* dissociation of adsorbed MoOF3 into adsorbed MoF3 and O on Mo(321): RPBE//rev-vdW-DF2 activation barrier from the adsorbed reactant 0.42 eV
* decomposition of surface-bound Al(CH3)BrCl to surface-bound AlBrCl and CH3 on aluminum-terminated Al3Ti(110): rev-vdW-DF2 (remark: this method missed its lab check) activation barrier from the adsorbed reactant 0.34 eV, energy of the transition state relative to the gas-phase reactant -1.48 eV
* dissociation of adsorbed CH3C(C)OH into adsorbed CH3C(C)O and H on Rh(111): RPBE//rev-vdW-DF2 activation barrier from the adsorbed reactant 0.50 eV
* CH3CCH2* → CH2CCH2* + H* on the Al-terminated θ-CuAl2(001) surface: RPBE//rev-vdW-DF2 activation barrier from the adsorbed reactant 1.57 eV
* Si2H6(ads) → 2 SiH3(ads) on CoSi2(111) with Si termination: RPBE//rev-vdW-DF2 (remark: an adsorbed state has a lower form, perhaps behind a barrier; the reactant is unbound in this method, so this means little) activation barrier from the adsorbed reactant 0.98 eV
* reaction Ni(iPr-amd)2* → Ni(CH3CH(CH3)NC(CH2)NCH(CH3)CH3)(iPr-amd)* + H* on Ni/Si-terminated NiSi(111) precovered with 2.6 H per nm², 1.54 nm² cell, iPr-amd: N,N'-diisopropylacetamidinate: optB88-vdW//rev-vdW-DF2 (remark: the same calculation in rev-vdW-DF2 missed its lab check on clean surfaces' barriers; the surface itself rearranges; the layer rearranges into a higher form than its reference, and a lower one may exist) activation barrier from the adsorbed reactant 1.08 eV
* dissociation of adsorbed CH3C(CH3)OH into adsorbed CH3C(CH2)OH and H on Ni(111): rev-vdW-DF2 (remark: this method missed its lab check) activation barrier from the adsorbed reactant 0.57 eV
* Rh(CH3)(PF3)2(ads) → Rh(PF3)2(ads) + CH3(ads) on mixed-terminated (Al/Rh) RhAl(110): optB88-vdW//rev-vdW-DF2 (remark: the same calculation in rev-vdW-DF2 missed its lab check) activation barrier from the adsorbed reactant 0.15 eV
* reaction Co(acac)* → Co* + acac* on Co/Si-terminated CoSi(100), acac: acetylacetonate: rev-vdW-DF2 (remark: this method missed its lab check; the saddle has no imaginary mode on a rigid slab; the barrier may be too low, as DFT didn't follow the whole path; a much lower path may exist) activation barrier from the adsorbed reactant 1.53 eV
* ring cleavage of surface-bound cyclo[CCCH2CHCHCHCHCH] to give the open-chain species CH2CHCHCHCHCHCC* on Cu(111): r²SCAN+rVV10//rev-vdW-DF2 (remark: the same calculation in rev-vdW-DF2 missed its lab check) activation barrier from the adsorbed reactant 0.97 eV
* decomposition of surface-bound CH3CCHCCH to surface-bound CH3CCH and CHC on silicon-terminated NiSi2(111): rev-vdW-DF2 (remark: this method missed its lab check) activation barrier from the adsorbed reactant 1.93 eV
* the reaction CH3CHCH2* → CH2CHCH2* + H* on Ir(211): rev-vdW-DF2 (remark: this method missed its lab check) activation barrier from the adsorbed reactant 0.17 eV, energy of the transition state relative to the gas-phase reactant -1.83 eV
* SiFCH3* → CH3* + SiF* reaction on silicon-terminated IrSi(011) (axes b < a < c): optB88-vdW//rev-vdW-DF2 (remark: the same calculation in rev-vdW-DF2 missed its lab check) activation barrier from the adsorbed reactant 0.97 eV
* the reaction SiCl(CH3)2* → Si(CH3)2* + Cl* on Ru(0001): RPBE//rev-vdW-DF2 activation barrier from the adsorbed reactant 0.12 eV
* the reaction CH3CH* → CH3* + CH* on Si-terminated hexagonal MoSi2(10-11): optB88-vdW//rev-vdW-DF2 (remark: the same calculation in rev-vdW-DF2 missed its lab check) activation barrier from the adsorbed reactant 1.79 eV
* cleavage of adsorbed cyclo[CH(SiH2)CHCHCHCH] into adsorbed cyclopentadienyl and adsorbed SiH2 on the Si-terminated Mo3Si(110) surface: r²SCAN+rVV10//rev-vdW-DF2 (remark: the same calculation in rev-vdW-DF2 missed its lab check) activation barrier from the adsorbed reactant 0.29 eV
* CH3N* dissociation to CH2N* + H* over Si-terminated TiSi(210) (lattice constants b < c < a): optB88-vdW//rev-vdW-DF2 (remark: the same calculation in rev-vdW-DF2 missed its lab check) activation barrier from the adsorbed reactant 0.83 eV
* CH3CCHCCH2* → CH3CCHCCH* + H* on Al/Ir-terminated IrAl(110): r²SCAN+rVV10//rev-vdW-DF2 (remark: the same calculation in rev-vdW-DF2 missed its lab check) activation barrier from the adsorbed reactant 0.48 eV
* the reaction NH2* → NH* + H* on Si-terminated C49-TiSi2(021) (axes a < c < b): rev-vdW-DF2 (remark: this method missed its lab check) activation barrier from the adsorbed reactant 1.16 eV
* the reaction SiIN(CH3)2* → N(CH3)2* + SiI* on Si-terminated NbSi2(10-12): optB88-vdW//rev-vdW-DF2 (remark: the same calculation in rev-vdW-DF2 missed its lab check) activation barrier from the adsorbed reactant 0.39 eV
* the reaction CH2NH2* → CHNH2* + H* on Si-terminated ZrSi2(021) (axes c < a < b): r²SCAN+rVV10//rev-vdW-DF2 (remark: the same calculation in rev-vdW-DF2 missed its lab check) activation barrier from the adsorbed reactant 1.34 eV
* elementary step SiClF2* → SiF2* + Cl* on the Ru/Si-terminated (110) surface of RuSi in the CsCl structure type: rev-vdW-DF2 (remark: this method missed its lab check) activation barrier from the adsorbed reactant 0.75 eV
* elementary step AlO* → Al* + O* on the Al-terminated (100) surface of RuAl: RPBE//rev-vdW-DF2 activation barrier from the adsorbed reactant 1.16 eV
* Ta–ligand bond scission (Ta((CH3)3CNH2)(NH2)* → Ta(NH2)* + (CH3)3CNH2*) on the N termination of ε-TaN(10-11): r²SCAN+rVV10//rev-vdW-DF2 (remark: the same calculation in rev-vdW-DF2 missed its lab check) activation barrier from the adsorbed reactant 1.23 eV